Simulation summary

cubic Fe2RuGa (Fm-3m, No. 225) | SevenNet-l3i5 (machine-learned potential) (remark: without LO-TO splitting) | highest-frequency Γ mode without LO–TO splitting: 164 cm⁻¹
orthorhombic SnSiO4 (Cmmm, No. 65), (010)-plane biaxial strain: +3% | DFT (PBE) | cell length a: 6.519 Å | unit-cell parameter b: 6.464 Å | cell parameter along the c axis: 3.067 Å | density ρ: 5.417 g/cc | avg. NN distance rNN: 1.906 Å | shortest Si–neighbor distance in the first coordination shell: 1.841 Å
rhombohedral ScInO3 (R3c, No. 161), (10-10)-plane biaxial strain: +1% | DFT (PBEsol) | cell parameter along the c axis: 14.56 Å | density ρ: 5.622 g/cc | avg. NN distance rNN: 2.075 Å | shortest In–neighbor distance in the first coordination shell: 2.130 Å | longest In–neighbour distance in the first coordination sphere: 2.285 Å | relative change in the (10-10) interplanar spacing: -0.910 %
orthorhombic GeSi2C2Sn (Imm2, No. 44) | PBE+SOC | mean density of states in a window of roughly ±0.2 eV centred on EF: 0.254 states/eV per atom